First-principles data

At the r2SCAN+rVV10 level, a (10-10) slab of VMoF6 (R-3) (4.5 Å thick) shows a magnetic moment per atom of 0.62 μB per atom.
According to PBEsol+SOC, LiDySe2 (R-3m) has a magnetic moment per atom of 1.23 μB per atom.
At the DFT (PBEsol) level, ErCo2Si2 (I4/mmm) shows a magnetic moment per atom of 0.51 μB per atom.
According to DFT (PBEsol), a (010) slab of FeAuSb4 (P21/c) (6.4 Å thick) has a magnetic moment per atom of 0.09 μB per atom.